Relaxed structures from a DFT study of Ti on Si's site at the C core of the 90° Shockley partial in SiC (F-43m)

They can include metastable forms and reference structures, such as a clean host or a free molecule. Learned potentials proposed many of the starting structures, and made any amorphous part.

The defect in the dipole's cell (C288Si287Ti, charge +2), relaxed in r2SCAN:
576
Lattice="15.0888 -15.1411 0.0158 16.9147 15.1411 -0.0209 0 0 12.3218" pbc="T T T"
Si 17.459 -12.279 0.012
C 12.055 -10.415 0.014
Si 13.836 -9.779 0.012
C 8.442 -7.881 0.017
C 13.823 -7.883 0.008
Si 15.607 -7.254 0.006
Si 10.241 -7.246 0.006
C 15.643 -5.363 0.004
Si 22.693 -4.792 0.016
Si 6.603 -4.706 0.012
C 22.734 -2.914 0.012
C 27.844 -2.914 0.002
C 6.531 -2.807 0.007
C 12.188 -2.823 0.002
Si 2.885 -2.204 0.009
Si 14.03 -2.202 0.001
C 2.644 -0.311 0.022
C 14.28 -0.314 0.003
Si 6.047 0.374 0.027
C 16.273 2.212 -0.005
C 27.267 2.167 0.006
Si 29.045 2.83 -0.002
Si 12.827 2.905 -0.004
C 18.152 4.733 -0.003
C 23.548 4.68 0.025
C 12.864 4.765 0.002
Si 25.349 5.331 0.004
Si 14.631 5.381 -0.001
Si 19.951 5.352 0.002
C 9.341 7.243 -0.006
C 14.637 7.257 0.002
C 19.968 7.252 0.001
Si 11.106 7.856 0.014
Si 16.404 7.886 -0.004
Si 21.757 7.881 0.006
C 11.081 9.716 0.04
C 16.37 9.772 -0.008
C 21.735 9.787 -0.003
Si 12.828 10.357 0
Si 18.133 10.405 -0.009
C 18.043 12.297 -0.017
Si 14.471 12.905 -0.013
Si 24.495 -2.342 0.143
Si 10.934 0.507 0.108
Si 23.541 2.753 0.057
C 24.991 -0.529 0.53
C 26.442 -0.508 1.217
Si 8.787 0.518 1.197
C 20.033 -10.367 1.532
Si 16.505 -9.769 1.548
C 11.13 -7.887 1.549
C 16.491 -7.885 1.545
C 21.776 -7.882 1.537
Si 12.929 -7.256 1.549
Si 23.546 -7.291 1.547
Si 18.261 -7.25 1.543
C 12.965 -5.352 1.548
C 18.29 -5.37 1.541
C 7.551 -5.301 1.548
Si 20.065 -4.754 1.542
Si 9.367 -4.673 1.513
Si 14.771 -4.732 1.545
C 20.143 -2.871 1.535
C 14.874 -2.837 1.545
C 9.406 -2.735 1.459
Si 21.918 -2.275 1.546
Si 26.939 -2.327 1.534
Si 11.325 -2.164 1.527
Si 16.694 -2.206 1.536
C 22.158 -0.385 1.483
C 16.928 -0.319 1.522
Si 18.759 0.311 1.493
Si 30.204 0.305 1.52
C 3.265 2.229 1.535
C 13.64 2.224 1.537
C 18.956 2.198 1.524
C 8.448 2.32 1.472
Si 20.794 2.802 1.529
Si 4.981 2.912 1.515
Si 15.427 2.855 1.536
Si 10.204 2.955 1.529
C 15.493 4.739 1.538
C 20.845 4.707 1.54
C 26.24 4.674 1.537
C 10.219 4.796 1.537
Si 6.696 5.408 1.509
Si 11.991 5.387 1.542
Si 17.277 5.369 1.537
C 22.668 7.249 1.548
C 17.292 7.258 1.538
Si 13.75 7.877 1.543
Si 19.073 7.888 1.539
C 13.717 9.754 1.543
C 19.045 9.785 1.535
Si 15.471 10.391 1.532
Si 20.824 10.423 1.535
C 15.386 12.271 1.518
Si 17.123 12.925 1.521
C 16.926 14.818 1.51
C 13.056 -12.94 1.554
Si 14.816 -12.295 1.554
C 14.74 -10.407 1.551
Si 11.13 -9.806 1.555
Si 7.545 -7.238 1.56
C 23.539 -5.448 1.553
Si 25.287 -4.838 1.616
C 3.833 -2.817 1.556
Si 5.613 -2.159 1.567
C 5.342 -0.265 1.609
C 11.716 -0.295 1.584
Si 3.476 0.348 1.562
Si 13.492 0.341 1.551
C 24.38 2.101 1.646
Si 26.259 2.732 1.555
Si 22.654 5.323 1.565
C 11.99 7.246 1.552
C 25.246 -2.999 1.697
Si 23.914 0.224 1.843
C 9.088 -0.278 2.929
Ti 27.433 0.227 2.888
Si 8.592 -2.121 3.033
C 29.434 -0.38 3.046
Si 21.336 0.268 3.013
Si 7.581 2.96 3.021
C 7.582 4.804 3.045
C 15.721 -12.928 3.093
Si 17.464 -12.281 3.093
C 12.055 -10.417 3.094
C 17.398 -10.401 3.088
Si 13.836 -9.78 3.09
Si 19.149 -9.755 3.081
C 8.442 -7.883 3.098
C 13.825 -7.885 3.087
C 19.133 -7.887 3.082
Si 15.608 -7.255 3.085
Si 20.895 -7.27 3.079
Si 10.236 -7.236 3.087
C 15.645 -5.365 3.083
C 20.903 -5.416 3.081
C 10.256 -5.304 3.074
Si 22.669 -4.844 3.086
Si 6.654 -4.651 3.094
Si 12.08 -4.709 3.086
Si 17.431 -4.735 3.081
C 22.674 -3.019 3.082
C 27.858 -2.876 3.087
C 12.158 -2.804 3.093
C 17.53 -2.848 3.077
C 6.651 -2.674 3.092
Si 2.876 -2.205 3.09
Si 14.02 -2.196 3.087
Si 19.323 -2.224 3.073
C 2.645 -0.31 3.09
C 14.278 -0.309 3.101
C 19.539 -0.336 3.052
Si 0.833 0.323 3.078
Si 16.101 0.327 3.077
Si 10.868 0.361 3.1
C 11.014 2.242 3.062
C 16.279 2.212 3.073
C 21.655 2.155 3.091
C 27.226 2.238 3.087
C 5.83 2.345 3.067
Si 18.086 2.842 3.068
Si 29.039 2.822 3.074
Si 12.793 2.865 3.075
C 12.846 4.739 3.08
C 18.158 4.734 3.075
C 23.546 4.678 3.126
Si 25.351 5.328 3.089
Si 9.345 5.408 3.073
Si 14.621 5.368 3.079
Si 19.957 5.356 3.079
C 14.631 7.248 3.081
C 9.341 7.256 3.079
C 19.978 7.263 3.078
Si 11.111 7.855 3.097
Si 16.4 7.882 3.078
Si 21.773 7.898 3.084
C 11.094 9.707 3.121
C 16.366 9.768 3.075
C 21.766 9.826 3.076
Si 12.83 10.37 3.084
Si 18.129 10.403 3.073
C 18.037 12.295 3.066
Si 14.506 12.904 3.061
Si 5.993 0.506 3.186
Si 23.532 2.752 3.18
Si 24.356 -2.346 3.257
C 23.847 -0.512 3.721
Si 8.131 0.524 4.283
C 22.304 -0.502 4.396
C 13.051 -12.94 4.633
Si 14.814 -12.297 4.633
C 14.739 -10.408 4.631
C 20.034 -10.363 4.629
Si 11.148 -9.78 4.634
Si 16.504 -9.77 4.628
C 11.141 -7.871 4.626
C 16.49 -7.886 4.626
C 21.78 -7.877 4.62
Si 18.259 -7.252 4.622
Si 23.549 -7.277 4.634
Si 7.544 -7.238 4.638
Si 12.935 -7.249 4.626
C 12.97 -5.35 4.622
C 18.287 -5.375 4.622
C 23.547 -5.425 4.639
C 7.551 -5.303 4.634
Si 20.061 -4.765 4.62
Si 9.365 -4.674 4.627
Si 14.774 -4.731 4.623
C 20.134 -2.892 4.616
C 3.819 -2.83 4.625
C 14.878 -2.839 4.621
C 9.402 -2.736 4.626
Si 21.907 -2.328 4.605
Si 26.97 -2.27 4.632
Si 5.589 -2.163 4.628
Si 16.694 -2.206 4.617
C 26.731 -0.392 4.598
C 16.924 -0.318 4.615
Si 3.43 0.347 4.641
Si 13.444 0.346 4.642
Si 18.735 0.316 4.597
Si 30.194 0.304 4.591
C 3.262 2.231 4.621
C 13.632 2.224 4.618
C 18.943 2.204 4.612
C 8.439 2.323 4.558
Si 20.774 2.819 4.616
Si 26.334 2.827 4.648
Si 4.981 2.917 4.623
Si 10.198 2.917 4.596
Si 15.425 2.852 4.614
C 15.492 4.737 4.617
C 20.838 4.719 4.624
C 26.274 4.727 4.634
C 10.216 4.773 4.608
Si 22.647 5.336 4.647
Si 6.699 5.409 4.596
Si 11.987 5.379 4.622
Si 17.277 5.366 4.616
C 11.988 7.241 4.633
C 17.292 7.255 4.618
C 22.665 7.256 4.629
Si 13.75 7.874 4.621
Si 19.073 7.884 4.618
C 13.719 9.749 4.62
C 19.043 9.78 4.614
Si 15.471 10.391 4.617
Si 20.82 10.415 4.614
C 15.387 12.274 4.611
Si 17.125 12.928 4.609
C 16.931 14.822 4.605
Si 25.304 -4.82 4.676
C 25.284 -2.968 4.729
Si 11.294 -2.164 4.65
C 5.207 -0.287 4.676
C 11.573 -0.273 4.689
C 24.556 2.147 4.74
Si 24.984 0.27 4.95
C 7.829 -0.288 5.998
Si 21.508 0.261 6.038
Si 8.326 -2.156 6.106
Si 19.334 -2.221 6.147
C 19.625 -0.338 6.095
C 29.377 -0.341 6.137
Si 16.089 0.326 6.15
Si 27.579 0.271 6.096
C 21.686 2.158 6.132
C 5.876 2.258 6.148
Si 7.585 2.946 6.109
C 7.58 4.793 6.13
Si 9.346 5.396 6.147
Si 14.481 12.906 6.146
C 15.72 -12.926 6.176
Si 17.462 -12.278 6.175
C 12.056 -10.414 6.174
C 17.399 -10.395 6.169
Si 13.837 -9.777 6.172
Si 19.149 -9.738 6.163
C 8.441 -7.877 6.182
C 13.824 -7.882 6.168
C 19.14 -7.869 6.162
Si 15.608 -7.253 6.166
Si 10.24 -7.244 6.168
Si 20.908 -7.25 6.16
C 15.643 -5.363 6.165
C 20.929 -5.38 6.163
C 10.271 -5.328 6.155
Si 22.702 -4.783 6.178
Si 6.603 -4.705 6.173
Si 12.089 -4.72 6.163
Si 17.432 -4.734 6.161
C 22.755 -2.899 6.177
C 27.854 -2.914 6.166
C 6.531 -2.806 6.168
C 12.188 -2.823 6.163
C 17.534 -2.844 6.157
Si 2.887 -2.204 6.175
Si 14.03 -2.201 6.162
C 2.649 -0.311 6.192
C 14.279 -0.314 6.163
Si 0.832 0.326 6.172
Si 6.047 0.374 6.189
C 16.272 2.212 6.155
C 27.27 2.163 6.172
C 11.062 2.344 6.152
Si 18.079 2.844 6.151
Si 23.541 2.759 6.224
Si 29.048 2.831 6.16
Si 12.827 2.905 6.156
C 18.152 4.733 6.158
C 23.547 4.684 6.189
C 12.864 4.766 6.162
Si 25.348 5.337 6.171
Si 14.631 5.382 6.159
Si 19.951 5.353 6.163
C 9.342 7.245 6.155
C 14.637 7.258 6.162
C 19.968 7.252 6.162
Si 11.107 7.858 6.175
Si 16.405 7.886 6.159
Si 21.757 7.882 6.167
C 11.085 9.718 6.201
C 16.37 9.771 6.158
C 21.735 9.788 6.158
Si 12.832 10.358 6.162
Si 18.134 10.405 6.155
C 18.045 12.297 6.151
Si 24.526 -2.319 6.322
Si 10.934 0.507 6.269
C 25.056 -0.496 6.768
Si 8.787 0.518 7.357
C 26.588 -0.489 7.483
C 9.406 -2.734 7.62
C 22.161 -0.381 7.637
C 8.448 2.32 7.632
C 13.059 -12.935 7.713
Si 14.818 -12.293 7.715
C 14.741 -10.405 7.711
C 20.034 -10.366 7.693
Si 11.131 -9.805 7.716
Si 16.506 -9.768 7.709
C 11.13 -7.887 7.71
C 16.492 -7.883 7.706
C 21.778 -7.88 7.698
Si 12.929 -7.256 7.71
Si 23.548 -7.289 7.708
Si 7.544 -7.236 7.722
Si 18.262 -7.248 7.703
C 12.965 -5.352 7.708
C 18.291 -5.369 7.701
C 23.544 -5.445 7.714
C 7.551 -5.3 7.71
Si 20.066 -4.752 7.702
Si 9.367 -4.672 7.674
Si 14.771 -4.732 7.706
C 20.146 -2.869 7.694
C 3.833 -2.817 7.719
C 14.874 -2.837 7.706
Si 21.921 -2.272 7.705
Si 26.967 -2.326 7.712
Si 5.614 -2.159 7.73
Si 11.325 -2.164 7.688
Si 16.694 -2.206 7.696
C 11.716 -0.295 7.745
C 16.928 -0.318 7.682
Si 3.479 0.349 7.727
Si 13.492 0.341 7.712
Si 18.758 0.312 7.653
Si 30.184 0.313 7.681
C 3.267 2.23 7.698
C 13.64 2.224 7.698
C 18.956 2.199 7.685
Si 26.268 2.73 7.715
Si 20.793 2.804 7.689
Si 4.982 2.913 7.677
Si 15.426 2.855 7.697
Si 10.204 2.955 7.69
C 15.493 4.739 7.699
C 20.844 4.708 7.701
C 26.243 4.669 7.703
C 10.219 4.796 7.698
Si 22.652 5.327 7.727
Si 6.697 5.409 7.67
Si 11.992 5.387 7.702
Si 17.277 5.369 7.699
C 11.99 7.245 7.713
C 17.292 7.258 7.7
C 22.667 7.251 7.71
Si 13.751 7.876 7.704
Si 19.073 7.887 7.7
C 13.718 9.752 7.705
C 19.046 9.785 7.698
Si 15.468 10.395 7.697
Si 20.824 10.423 7.697
C 15.38 12.281 7.688
Si 17.118 12.927 7.688
C 16.908 14.82 7.684
Si 25.294 -4.836 7.779
C 5.344 -0.265 7.772
C 24.38 2.109 7.813
C 25.266 -2.994 7.865
Si 23.909 0.234 8.019
C 9.088 -0.278 9.09
Si 27.402 0.269 9.119
C 17.397 -10.401 9.249
Si 19.148 -9.755 9.242
C 13.823 -7.887 9.248
C 19.132 -7.888 9.243
Si 15.607 -7.256 9.246
Si 20.895 -7.271 9.239
Si 10.236 -7.237 9.247
C 15.644 -5.366 9.244
C 20.902 -5.417 9.242
C 10.256 -5.304 9.235
Si 22.669 -4.846 9.246
Si 12.08 -4.71 9.247
Si 17.43 -4.736 9.241
C 22.672 -3.022 9.24
C 17.529 -2.848 9.237
Si 14.02 -2.196 9.247
Si 19.321 -2.224 9.232
Si 8.592 -2.121 9.194
C 19.538 -0.336 9.211
C 29.286 -0.336 9.179
Si 0.825 0.325 9.239
Si 16.1 0.327 9.238
Si 21.335 0.267 9.171
C 11.014 2.242 9.223
C 16.279 2.212 9.234
C 27.245 2.166 9.226
C 5.831 2.345 9.228
Si 18.086 2.841 9.23
Si 29.034 2.82 9.225
Si 12.793 2.864 9.236
Si 7.582 2.96 9.182
C 12.846 4.739 9.241
C 18.157 4.734 9.236
C 7.581 4.803 9.206
Si 25.35 5.326 9.248
Si 9.345 5.407 9.233
Si 14.621 5.368 9.24
Si 19.957 5.355 9.241
C 14.63 7.247 9.242
C 9.34 7.254 9.24
C 19.978 7.262 9.24
Si 16.399 7.883 9.24
Si 21.772 7.899 9.246
C 16.364 9.77 9.237
C 21.766 9.826 9.237
Si 18.129 10.403 9.235
C 18.034 12.295 9.228
Si 14.469 12.916 9.219
C 15.72 -12.926 9.254
Si 17.464 -12.28 9.254
C 12.052 -10.422 9.253
Si 13.834 -9.782 9.25
C 8.442 -7.885 9.259
Si 6.654 -4.651 9.255
C 27.85 -2.901 9.259
C 12.158 -2.804 9.254
C 6.652 -2.674 9.254
Si 2.874 -2.205 9.252
C 2.639 -0.31 9.252
C 14.278 -0.309 9.262
Si 10.868 0.361 9.261
Si 5.995 0.507 9.348
C 21.654 2.155 9.252
Si 23.53 2.758 9.34
C 23.544 4.682 9.287
Si 11.11 7.851 9.258
C 11.093 9.7 9.283
Si 12.829 10.361 9.25
Si 24.353 -2.349 9.412
C 23.833 -0.516 9.858
Si 8.132 0.524 10.445
C 22.298 -0.507 10.554
C 26.724 -0.378 10.693
Si 30.148 0.309 10.742
C 8.439 2.323 10.719
C 13.041 -12.94 10.789
Si 14.809 -12.299 10.792
C 14.735 -10.41 10.792
C 20.033 -10.364 10.79
Si 11.149 -9.784 10.793
Si 16.502 -9.772 10.789
C 11.14 -7.875 10.787
C 16.488 -7.888 10.787
C 21.778 -7.88 10.781
Si 12.934 -7.251 10.787
Si 18.257 -7.254 10.782
Si 23.547 -7.28 10.795
Si 7.543 -7.239 10.799
C 12.969 -5.352 10.783
C 18.284 -5.377 10.782
C 23.543 -5.43 10.8
C 7.551 -5.304 10.795
Si 20.058 -4.768 10.78
Si 25.3 -4.827 10.835
Si 9.365 -4.674 10.788
Si 14.774 -4.732 10.783
C 20.128 -2.895 10.775
C 3.82 -2.831 10.785
C 14.878 -2.84 10.782
C 9.402 -2.737 10.787
Si 21.9 -2.333 10.761
Si 26.956 -2.27 10.786
Si 5.589 -2.163 10.789
Si 11.294 -2.164 10.811
Si 16.694 -2.206 10.778
C 5.208 -0.288 10.836
C 16.924 -0.319 10.776
Si 3.431 0.347 10.799
Si 13.444 0.346 10.803
Si 18.736 0.315 10.757
C 3.262 2.231 10.782
C 13.632 2.224 10.779
C 18.943 2.203 10.773
Si 20.773 2.817 10.777
Si 26.336 2.808 10.796
Si 4.981 2.917 10.784
Si 10.198 2.916 10.757
Si 15.425 2.852 10.775
C 15.492 4.736 10.779
C 20.838 4.718 10.785
C 26.278 4.712 10.783
C 10.216 4.772 10.769
Si 22.646 5.337 10.808
Si 6.699 5.408 10.757
Si 11.987 5.378 10.783
Si 17.277 5.365 10.777
C 11.988 7.238 10.795
C 17.292 7.255 10.778
C 22.665 7.257 10.791
Si 13.75 7.871 10.784
Si 19.073 7.883 10.779
C 13.718 9.744 10.784
C 19.043 9.779 10.774
Si 15.466 10.396 10.775
Si 20.82 10.415 10.775
C 15.373 12.287 10.765
Si 17.114 12.929 10.765
C 16.895 14.822 10.75
C 25.274 -2.978 10.885
C 11.573 -0.273 10.85
C 24.553 2.139 10.892
Si 24.964 0.252 11.076
C 7.829 -0.289 12.159
Si 21.508 0.257 12.201
Si 27.542 0.273 12.229
C 15.715 -12.927 12.333
C 17.397 -10.397 12.329
Si 19.147 -9.74 12.324
C 19.137 -7.872 12.323
Si 20.904 -7.254 12.321
C 20.922 -5.386 12.324
C 10.271 -5.329 12.316
Si 12.089 -4.721 12.324
Si 17.431 -4.735 12.322
C 17.533 -2.845 12.318
Si 8.327 -2.156 12.267
Si 19.333 -2.223 12.308
C 19.625 -0.34 12.257
C 29.351 -0.34 12.305
Si 0.825 0.326 12.318
Si 16.09 0.325 12.311
C 21.686 2.155 12.292
C 5.876 2.258 12.308
C 11.062 2.343 12.314
Si 18.08 2.843 12.312
Si 7.585 2.946 12.27
C 7.58 4.792 12.291
Si 9.346 5.395 12.308
